Simulation summary

| formula | case | method | remark | a_iso(²⁷Al) [MHz] | ²⁷Al anisotropic hyperfine constant b (A∥ = a + 2b) [MHz] |
|---|---|---|---|---|---|
| aluminum nitride | S_N-Zr_Al associate, charge -1, spin 1/2, about C1 symmetry, nucleus: Al with 4 N at 1.83 to 1.91 Å, 3.12 Å from the atom with the most spin | PBEsol on HSE06 geometries | the ground state is unsure; the isotropic part lacks core polarization | 10.4 | 0.96 |